Computed values

Formula  Case  Method  Remark  Chemical shift ΔE$_{b}$ of the chlorine 2p3/2 binding energy relative to chlorine bonded to zirconium in ZrCl$_{4}$ vapour [eV]
fluorinated monoclinic HfO$_{2}$(-111) surface (18.3 F/nm²)  Cl atom (bonded to Zr, and to Hf of the surface) of intact adsorbed ZrCl4, at a coverage of 0.76/nm²  PBEsol ΔSCF on r2SCAN+rVV10 geometries  not checked against measurements; the surface is metastable, as it has a lower form; partly dissociated, with a bond stretched by over 18%  -1.29